rev-vdW-DF2 gives Ti2RuAl5 [Cmmm] a mean atomic volume of 15.2 Å^3/atom. rVV10 predicts that Ga4TeSeS2 [Cm] has a mean atomic volume of 26.0 Å^3/atom. HSE06 gives KMgCuS2 [P2/c] (at 3 GPa) a mean atomic volume of 21.5 Å^3/atom. r²SCAN-L gives Ca3Sn2PbTe6 [C2/m] a mean atomic volume of 32.9 Å^3/atom. HISS predicts that MgScPtRh [F-43m] has a mean atomic volume of 15.8 Å^3/atom. r2SCAN predicts that V3Cu2 [I4/mmm] has a mean atomic volume of 12.5 Å^3/atom. HSE06 gives Sc2InAl3N6 [P-3m1] (+1.6% biaxial strain in the (0001) plane) a mean atomic volume of 10.2 Å^3/atom. r2SCAN predicts that CrIr3 [Pm-3m] has a mean atomic volume of 13.8 Å^3/atom.